Simulation summary

compound & symmetry & theory & formation energy [eV per atom] \\
\hline
rhombohedral Tm2(CN2)3 & R-3c, rhombohedral & hybrid DFT (HSE06) & -0.9 \\
Na16Hg3Te8 & R-3m & DFT (r2SCAN) & -1.0 \\
orthorhombic ZrZnGe & Pnma, orthorhombic & DFT (r2SCAN) & -0.6 \\
orthorhombic SmMgSi & Pnma, orthorhombic & DFT (r2SCAN) & -0.6 \\
trigonal TlAlW2O8 & P-3m1, trigonal & r²SCAN+rVV10 & -2.4 \\
orthorhombic GaTh2SiSe2 & Immm, orthorhombic & DFT (r2SCAN) & -1.3 \\
ilmenite CdSnO3 & R-3, rhombohedral & hybrid DFT (HSE06) & -1.5 \\
triclinic La7PmBi7IO32 & P1, triclinic & DFT (r2SCAN) & -2.1 \\
monoclinic GaPaO4 & P2/c, monoclinic & DFT (r2SCAN) & -3.1 \\
orthorhombic CsTi3O6 & Immm, orthorhombic & r²SCAN+rVV10 & -3.2 \\
monoclinic Nb6I13F & Cc, monoclinic & r²SCAN+rVV10 & -0.8 \\
tetragonal PbLa2Sb2Te3 & P4/nmm, tetragonal & r²SCAN+rVV10 & -1.2 \\